DFT results

Within r2SCAN on r2SCAN+rVV10 geometries, a C atom (bonded to 2 H and C, and to Ge of the surface) of intact adsorbed C2H4 on bare Si0.5Ge0.5(100), with buckled dimers (p(2×2)) (coverage 0.82 per nm²) (remark: one random arrangement of the alloy) is found to have a Bader effective charge of carbon in the ground state of -0.31 e, a Bader charge on core-ionised C, counting the hole's positive charge of -1.13 e and an increase in the adsorbate's Bader electron population with the core hole (an overestimate of the charge transfer) of 0.58.

A C atom (bonded to H and 2 C, and to Ni of the surface) of intact adsorbed CpH on bare NiSi(010), in the setting Pnma, whose b is the shortest axis (coverage 0.89 per nm²) was studied in r2SCAN on r2SCAN+rVV10 geometries (remark: the thin slab distorts; the surface is metastable, as it has a lower form), where its Bader effective charge of carbon in the ground state equals -0.20 e, its Bader charge on core-ionised C, counting the hole's positive charge equals -1.27 e and its increase in the adsorbate's Bader electron population with the core hole (an overestimate of the charge transfer) equals 0.66.